[GGA-PBEsol] CsClF2 (space group P63/mmc): single-crystal elastic constant C11 = 20.88 GPa, single-crystal elastic constant C12 = 12.66 GPa, single-crystal elastic constant C13 = 10.61 GPa, single-crystal elastic constant C33 = 13.84 GPa, single-crystal elastic constant C44 = -1.29 GPa
[MS-PBEl] Cu2Mg2Sr (space group I4/mmm): density of electronic states g(E) within roughly 0.2 eV on either side of the Fermi level = 0.515 states/eV per atom